At the r²SCAN+SOC level, Sc4HfAl2 (0001) (No. 166) (film thickness 7.3 Å) shows a γ_surf of 1.28 J/m^2.